Calculated properties

compound & system & theory & lowest zone-center optical phonon frequency (negative if imaginary) [cm-1] \\
\hline
diamond (C) & +1.5% biaxial strain parallel to (001) & DFT (LDA) & 1293 \\